{"formula": "WSi2", "sg": "I4/mmm, tetragonal", "case": "C11b structure, uniaxial tension along [001], all other stress components relaxed", "xc": "r2SCAN", "transverse strain along [100] at 1% tensile strain [%]": -0.2, "transverse strain along [100] at 2.5% tensile strain [%]": -0.4, "transverse strain along [100] at 5% tensile strain [%]": -0.8, "transverse strain along [100] at 7.5% tensile strain [%]": -1.2}
{"formula": "AlN", "sg": "P63mc, hexagonal", "case": "ordered alloy formed by replacing 1 out of every 8 Al atoms with Mg, wurtzite-type, uncharged Al7MgN8 cell in space group P3m1, [0001] tensile loading with all other stresses relaxed to zero", "xc": "r2SCAN", "transverse strain along [2-1-10] at 1% tensile strain [%]": -0.2, "transverse strain along [2-1-10] at 2.5% tensile strain [%]": -0.5, "transverse strain along [2-1-10] at 5% tensile strain [%]": -1.0, "transverse strain along [2-1-10] at 7.5% tensile strain [%]": -1.3, "transverse strain along [2-1-10] at 10% tensile strain [%]": -1.5, "transverse strain along [2-1-10] at 12.5% tensile strain [%]": -1.7}
{"formula": "GaAs", "sg": "F-43m, cubic", "case": "ordered alloy formed by replacing 1 out of every 8 As atoms with C, cell formula Ga8As7C, SG F-43m, charge 0, tensile axis [111], other σij = 0", "xc": "r2SCAN", "transverse strain perpendicular to the loading direction and to [1-10] at 1% tensile strain [%]": -0.2, "transverse strain perpendicular to the loading direction and to [1-10] at 2.5% tensile strain [%]": -0.5, "transverse strain perpendicular to the loading direction and to [1-10] at 5% tensile strain [%]": -1.0, "transverse strain perpendicular to the loading direction and to [1-10] at 7.5% tensile strain [%]": -1.4, "transverse strain perpendicular to the loading direction and to [1-10] at 10% tensile strain [%]": -1.7, "transverse strain perpendicular to the loading direction and to [1-10] at 12.5% tensile strain [%]": -1.9}
{"formula": "Ga2O3", "sg": "C2/m, monoclinic", "case": "β-Ga₂O₃ prototype, setting b < c < a, β = 104°, tensile axis ∥ [10-1], other σij = 0", "xc": "r2SCAN", "remark": "past the first instability in r2SCAN", "transverse strain along [010] at 10% tensile strain [%]": -2.3, "transverse strain along [010] at 10.6% tensile strain [%]": -2.5, "transverse strain along [010] at 11.2% tensile strain [%]": -2.6, "transverse strain along [010] at 12.5% tensile strain [%]": -2.9}
{"formula": "TaN", "sg": "P-6m2", "case": "WC-type structure, in tension along [2-1-10], other stresses relaxed", "xc": "r2SCAN", "transverse strain perpendicular to the loading direction and to [0001] at 15% tensile strain [%]": -3.9, "transverse strain perpendicular to the loading direction and to [0001] at 17.5% tensile strain [%]": -4.6, "transverse strain perpendicular to the loading direction and to [0001] at 20% tensile strain [%]": -5.4, "transverse strain perpendicular to the loading direction and to [0001] at 22.5% tensile strain [%]": -6.2, "transverse strain perpendicular to the loading direction and to [0001] at 25% tensile strain [%]": -7.3, "transverse strain perpendicular to the loading direction and to [0001] at 27.5% tensile strain [%]": -8.4}
{"formula": "Ta", "sg": "Im-3m, cubic", "case": "under uniaxial tension along [100], all other stress components relaxed", "xc": "r2SCAN", "transverse strain perpendicular to the loading direction and to [010] at 15% tensile strain [%]": -5.0, "transverse strain perpendicular to the loading direction and to [010] at 16.4% tensile strain [%]": -5.4, "transverse strain perpendicular to the loading direction and to [010] at 17.5% tensile strain [%]": -5.8, "transverse strain perpendicular to the loading direction and to [010] at 18.1% tensile strain [%]": -6.0, "transverse strain perpendicular to the loading direction and to [010] at 18.8% tensile strain [%]": -6.2, "transverse strain perpendicular to the loading direction and to [010] at 20% tensile strain [%]": -6.7}
{"formula": "CoSi2", "sg": "Fm-3m, cubic", "case": "fluorite structure, [100] tension at a constant hydrostatic pressure of 4 GPa, other stress components relaxed, stress and strain relative to the hydrostatic state", "xc": "r2SCAN", "remark": "run without spin, though a magnetic state lies lower at the highest stress; past the first instability in r2SCAN", "transverse strain perpendicular to the loading direction and to [010] at 30% tensile strain [%]": -7.9, "transverse strain perpendicular to the loading direction and to [010] at 32.5% tensile strain [%]": -8.2, "transverse strain perpendicular to the loading direction and to [010] at 35% tensile strain [%]": -8.5, "transverse strain perpendicular to the loading direction and to [010] at 37.5% tensile strain [%]": -8.8, "transverse strain perpendicular to the loading direction and to [010] at 40% tensile strain [%]": -9.1, "transverse strain perpendicular to the loading direction and to [010] at 42.5% tensile strain [%]": -9.3}
{"formula": "Si", "sg": "Fd-3m, cubic", "case": "ordered alloy formed by replacing 1 out of every 8 Si atoms with B, cell formula Si7B, SG P-43m, charge 0, tensile axis [111], other σij = 0", "xc": "r2SCAN", "transverse strain perpendicular to the loading direction and to [1-10] at 15% tensile strain [%]": -2.5, "transverse strain perpendicular to the loading direction and to [1-10] at 17.5% tensile strain [%]": -2.6, "transverse strain perpendicular to the loading direction and to [1-10] at 18.2% tensile strain [%]": -2.6, "transverse strain perpendicular to the loading direction and to [1-10] at 18.8% tensile strain [%]": -2.7, "transverse strain perpendicular to the loading direction and to [1-10] at 19.4% tensile strain [%]": -2.7}
{"formula": "LiNbO3", "sg": "R3c", "case": "LiNbO3-type structure, in compression along [0001], other stresses relaxed", "xc": "r2SCAN", "remark": "past the first instability in r2SCAN", "transverse strain ε⊥ orthogonal to [2-1-10] and the load under an applied compressive strain of 27% [%]": 5.3, "transverse strain ε⊥ orthogonal to [2-1-10] and the load under an applied compressive strain of 28% [%]": 5.2, "transverse strain ε⊥ orthogonal to [2-1-10] and the load under an applied compressive strain of 28.5% [%]": 5.2, "transverse strain ε⊥ orthogonal to [2-1-10] and the load under an applied compressive strain of 29% [%]": 5.2, "transverse strain ε⊥ orthogonal to [2-1-10] and the load under an applied compressive strain of 29.5% [%]": 5.1, "transverse strain ε⊥ orthogonal to [2-1-10] and the load under an applied compressive strain of 30% [%]": 5.1}
{"formula": "InP", "sg": "F-43m", "case": "under a constant hydrostatic tension of 2 GPa, in tension along [111], other stresses relaxed, stress and strain counted from the hydrostatic state", "xc": "r2SCAN", "transverse strain perpendicular to the loading direction and to [1-10] at 1% tensile strain [%]": -0.2, "transverse strain perpendicular to the loading direction and to [1-10] at 2.5% tensile strain [%]": -0.5, "transverse strain perpendicular to the loading direction and to [1-10] at 5% tensile strain [%]": -0.8, "transverse strain perpendicular to the loading direction and to [1-10] at 7.5% tensile strain [%]": -1.1, "transverse strain perpendicular to the loading direction and to [1-10] at 10% tensile strain [%]": -1.4, "transverse strain perpendicular to the loading direction and to [1-10] at 12.5% tensile strain [%]": -1.5}
{"formula": "C", "sg": "Fd-3m, cubic", "case": "compressed along the [100] axis, cell otherwise free to relax", "xc": "r2SCAN", "lateral strain in the [010] direction at 12% axial compression [%]": 2.1, "lateral strain in the [010] direction at 14% axial compression [%]": 2.7, "lateral strain in the [010] direction at 16% axial compression [%]": 3.3, "lateral strain in the [010] direction at 18% axial compression [%]": 4.2, "lateral strain in the [010] direction at 20% axial compression [%]": 5.1, "lateral strain in the [010] direction at 22% axial compression [%]": 6.1}
{"formula": "Al3Sc", "sg": "Pm-3m", "case": "L12 structure, in tension along [110], other stresses relaxed", "xc": "r2SCAN", "transverse strain along [001] at 15% tensile strain [%]": -4.4, "transverse strain along [001] at 17.5% tensile strain [%]": -5.4, "transverse strain along [001] at 20% tensile strain [%]": -6.6, "transverse strain along [001] at 22.5% tensile strain [%]": -11.7}
{"formula": "MgO", "sg": "Fm-3m", "case": "in tension along [111], other stresses relaxed", "xc": "r2SCAN", "transverse strain along [1-10] at 15% tensile strain [%]": -0.8}
{"formula": "TiSi2", "sg": "Fddd, orthorhombic", "case": "C54 phase, b < a < c, uniaxial tension along [101], all other stress components relaxed", "xc": "r2SCAN", "transverse strain perpendicular to the loading direction and to [010] at 1% tensile strain [%]": -0.4, "transverse strain perpendicular to the loading direction and to [010] at 2.5% tensile strain [%]": -1.0, "transverse strain perpendicular to the loading direction and to [010] at 5% tensile strain [%]": -1.8, "transverse strain perpendicular to the loading direction and to [010] at 7.5% tensile strain [%]": -2.5, "transverse strain perpendicular to the loading direction and to [010] at 10% tensile strain [%]": -3.2, "transverse strain perpendicular to the loading direction and to [010] at 12.5% tensile strain [%]": -3.9}
{"formula": "Cu", "sg": "Fm-3m, cubic", "case": "uniaxial tension along [111] superimposed on a constant hydrostatic pressure of 8 GPa, other stress components relaxed, stress and strain relative to the hydrostatic state", "xc": "r2SCAN", "transverse strain perpendicular to the loading direction and to [1-10] at 1% tensile strain [%]": -0.3, "transverse strain perpendicular to the loading direction and to [1-10] at 2.5% tensile strain [%]": -0.6, "transverse strain perpendicular to the loading direction and to [1-10] at 5% tensile strain [%]": -1.1, "transverse strain perpendicular to the loading direction and to [1-10] at 7.5% tensile strain [%]": -1.6, "transverse strain perpendicular to the loading direction and to [1-10] at 10% tensile strain [%]": -1.9}
{"formula": "LiTaO3", "sg": "R3c, rhombohedral", "case": "LiNbO3-type, uniaxial tension along [10-10], other stress components relaxed", "xc": "r2SCAN", "transverse strain along [-12-10] at 1% tensile strain [%]": -0.1, "transverse strain along [-12-10] at 2.5% tensile strain [%]": -0.3, "transverse strain along [-12-10] at 5% tensile strain [%]": -0.6, "transverse strain along [-12-10] at 7.5% tensile strain [%]": -0.9, "transverse strain along [-12-10] at 8.8% tensile strain [%]": -1.0, "transverse strain along [-12-10] at 9.5% tensile strain [%]": -0.9}
{"formula": "MoS2", "sg": "P63/mmc, hexagonal", "case": "2H phase, stretched in the [2-1-10] direction, transverse and shear stresses relaxed", "xc": "r²SCAN+rVV10", "transverse strain along [0001] at 1% tensile strain [%]": -0.1, "transverse strain along [0001] at 2.5% tensile strain [%]": -0.4, "transverse strain along [0001] at 5% tensile strain [%]": -0.8, "transverse strain along [0001] at 7.5% tensile strain [%]": -1.3, "transverse strain along [0001] at 10% tensile strain [%]": -1.7, "transverse strain along [0001] at 12.5% tensile strain [%]": -2.1}
{"formula": "GaP", "sg": "F-43m, cubic", "case": "under uniaxial tension along [110], all other stress components relaxed", "xc": "r2SCAN", "transverse strain perpendicular to the loading direction and to [001] at 1% tensile strain [%]": 0.0, "transverse strain perpendicular to the loading direction and to [001] at 2.5% tensile strain [%]": 0.0, "transverse strain perpendicular to the loading direction and to [001] at 5% tensile strain [%]": 0.0, "transverse strain perpendicular to the loading direction and to [001] at 7.5% tensile strain [%]": 0.0, "transverse strain perpendicular to the loading direction and to [001] at 10% tensile strain [%]": 0.0, "transverse strain perpendicular to the loading direction and to [001] at 12.5% tensile strain [%]": 0.0}
{"formula": "PtAl2", "sg": "Fm-3m, cubic", "case": "fluorite lattice, pulled along [100], free to deform laterally and in shear", "xc": "r2SCAN", "remark": "past the first instability in r2SCAN", "transverse strain along [010] at 40% tensile strain [%]": -10.8, "transverse strain along [010] at 42.5% tensile strain [%]": -11.1, "transverse strain along [010] at 45% tensile strain [%]": -11.4, "transverse strain along [010] at 47.5% tensile strain [%]": -11.7, "transverse strain along [010] at 50% tensile strain [%]": -11.9, "transverse strain along [010] at 52.5% tensile strain [%]": -12.2}
{"formula": "Al", "sg": "Fm-3m, cubic", "case": "constant hydrostatic P = −2 GPa, tension ∥ [100], other σij relaxed, σ and ε referenced to the state under P alone", "xc": "r2SCAN", "remark": "past the first instability in r2SCAN", "transverse strain along [010] at 35% tensile strain [%]": -4.1}
{"formula": "Rh", "sg": "Fm-3m, cubic", "case": "under uniaxial tension along [111], all other stress components relaxed", "xc": "r2SCAN", "remark": "run without spin, though a magnetic state lies lower at the highest stress; past the first instability in r2SCAN", "transverse strain along [1-10] at 25% tensile strain [%]": -3.2}
{"formula": "Ni", "sg": "Fm-3m, cubic", "case": "under uniaxial tension along [110], all other stress components relaxed", "xc": "PBEsol", "transverse strain perpendicular to the loading direction and to [001] at 1% tensile strain [%]": 0.0, "transverse strain perpendicular to the loading direction and to [001] at 2.5% tensile strain [%]": 0.0, "transverse strain perpendicular to the loading direction and to [001] at 5% tensile strain [%]": 0.1, "transverse strain perpendicular to the loading direction and to [001] at 6.2% tensile strain [%]": 0.1, "transverse strain perpendicular to the loading direction and to [001] at 7.5% tensile strain [%]": 0.1, "transverse strain perpendicular to the loading direction and to [001] at 8.5% tensile strain [%]": 0.1}
{"formula": "TiN", "sg": "Fm-3m", "case": "under a constant hydrostatic tension of 2 GPa, in tension along [100], other stresses relaxed, stress and strain counted from the hydrostatic state", "xc": "r2SCAN", "transverse strain along [010] at 1% tensile strain [%]": -0.2, "transverse strain along [010] at 2.5% tensile strain [%]": -0.4, "transverse strain along [010] at 5% tensile strain [%]": -0.8, "transverse strain along [010] at 7.5% tensile strain [%]": -1.1}
{"formula": "SiO2", "sg": "P3121, trigonal", "case": "trigonal α-quartz lattice, stretched along [0001], other strains unconstrained", "xc": "r2SCAN", "transverse strain perpendicular to the loading direction and to [2-1-10] at 42.5% tensile strain [%]": -10.6, "transverse strain perpendicular to the loading direction and to [2-1-10] at 45% tensile strain [%]": -11.0}
{"formula": "CdTe", "sg": "F-43m, cubic", "case": "under uniaxial tension along [110], all other stress components relaxed", "xc": "r2SCAN", "transverse strain perpendicular to the loading direction and to [001] at 15% tensile strain [%]": 1.0, "transverse strain perpendicular to the loading direction and to [001] at 17.5% tensile strain [%]": 1.3, "transverse strain perpendicular to the loading direction and to [001] at 20% tensile strain [%]": 1.5, "transverse strain perpendicular to the loading direction and to [001] at 22.5% tensile strain [%]": 1.5, "transverse strain perpendicular to the loading direction and to [001] at 23.8% tensile strain [%]": 1.5, "transverse strain perpendicular to the loading direction and to [001] at 25% tensile strain [%]": 1.5}
{"formula": "SiC", "sg": "P63mc, hexagonal", "case": "4H phase, stretched in the [2-1-10] direction, transverse and shear stresses relaxed", "xc": "r2SCAN", "transverse strain perpendicular to the loading direction and to [0001] at 15% tensile strain [%]": -3.2, "transverse strain perpendicular to the loading direction and to [0001] at 17.5% tensile strain [%]": -3.7, "transverse strain perpendicular to the loading direction and to [0001] at 20% tensile strain [%]": -4.3, "transverse strain perpendicular to the loading direction and to [0001] at 22.5% tensile strain [%]": -4.9, "transverse strain perpendicular to the loading direction and to [0001] at 25% tensile strain [%]": -5.6, "transverse strain perpendicular to the loading direction and to [0001] at 27.5% tensile strain [%]": -6.4}
{"formula": "Ru", "sg": "P63/mmc, hexagonal", "case": "under uniaxial tension along [10-10], all other stress components relaxed", "xc": "r2SCAN", "transverse strain along [-12-10] at 1% tensile strain [%]": -0.3, "transverse strain along [-12-10] at 2.5% tensile strain [%]": -0.6, "transverse strain along [-12-10] at 5% tensile strain [%]": -1.0, "transverse strain along [-12-10] at 7.5% tensile strain [%]": -1.4, "transverse strain along [-12-10] at 10% tensile strain [%]": -1.7, "transverse strain along [-12-10] at 12.5% tensile strain [%]": -1.9}
{"formula": "RuAl", "sg": "Pm-3m, cubic", "case": "under uniaxial tension along [110], all other stress components relaxed", "xc": "r2SCAN", "remark": "run without spin, though a magnetic state lies lower at the highest stress; past the first instability in r2SCAN", "transverse strain perpendicular to the loading direction and to [001] at 32.5% tensile strain [%]": -4.1}
{"formula": "TiAl", "sg": "P4/mmm, tetragonal", "case": "L10 structure, in tension along [001], other stresses relaxed", "xc": "r2SCAN", "transverse strain perpendicular to the loading direction and to [100] at 15% tensile strain [%]": -3.8, "transverse strain perpendicular to the loading direction and to [100] at 17.5% tensile strain [%]": -4.1}
{"formula": "Mo", "sg": "Im-3m", "case": "in tension along [110], other stresses relaxed", "xc": "r2SCAN", "remark": "past the first instability in r2SCAN", "transverse strain along [001] at 22.5% tensile strain [%]": -3.0, "transverse strain along [001] at 25% tensile strain [%]": -3.2, "transverse strain along [001] at 27.5% tensile strain [%]": -3.4, "transverse strain along [001] at 30% tensile strain [%]": -3.8, "transverse strain along [001] at 32.5% tensile strain [%]": -4.1, "transverse strain along [001] at 35% tensile strain [%]": -4.4}
{"formula": "IrO2", "sg": "P42/mnm, tetragonal", "case": "rutile-type structure, in tension along [100], other stresses relaxed", "xc": "r2SCAN", "remark": "run without spin, though a magnetic state lies lower at the highest stress", "transverse strain along [010] at 1% tensile strain [%]": -0.8, "transverse strain along [010] at 2.5% tensile strain [%]": -2.0, "transverse strain along [010] at 5% tensile strain [%]": -4.0, "transverse strain along [010] at 7.5% tensile strain [%]": -6.0, "transverse strain along [010] at 10% tensile strain [%]": -8.0, "transverse strain along [010] at 12.5% tensile strain [%]": -9.8}
{"formula": "GeTe", "sg": "R3m, rhombohedral", "case": "polar rhombohedral structure, in tension along [10-10], other stresses relaxed", "xc": "r2SCAN", "transverse strain perpendicular to the loading direction and to [-12-10] at 1% tensile strain [%]": -0.4, "transverse strain perpendicular to the loading direction and to [-12-10] at 1.75% tensile strain [%]": -0.8, "transverse strain perpendicular to the loading direction and to [-12-10] at 2.1% tensile strain [%]": -0.7}